Calculated properties

| compound | case | theory | remark | initial-state O 1s core-level shift (CLS) from the mean O binding energy in the defect-free film [eV] | initial-state chemical shift of the O 1s XPS binding energy from the same atom's defect-free value [eV] |
|---|---|---|---|---|---|
| amorphous InGaZnO4 | O atom (bonded to 3 In and 1 Zn; 3.04 Å from the defect) at an O vacancy holding two H (charge 0; as two H on metals; the missing O was bonded to 2 In and 1 Zn; nearest metals In at 2.0 Å, In at 2.4 Å, Zn at 3.2 Å, Ga at 3.3 Å and Ga at 3.6 Å) | DFT (r2SCAN) | not checked against measurements; a learned potential made the glass; with the core hole its sign may differ | 0.32 | -0.09 |